DFT results

Formula; System; Functional; Remark; Quadrupole coupling C_Q of ¹⁷O [MHz]
non-crystalline InGaZnO4; "O atom (bonded to 1 In, 2 Ga and 1 Zn; 3.14 Å from the defect) at an O vacancy holding one H (charge +1; as H on metal; the missing O was bonded to 1 In, 1 Ga and 2 Zn; nearest metals Ga at 2.0 Å, Zn at 2.2 Å, Zn at 2.4 Å, In at 3.0 Å and Ga at 3.1 Å)"; HSE06 on r2SCAN geometries; "such values missed their lab check; a learned potential made the glass; the sign means little, as η is near 1"; 2.03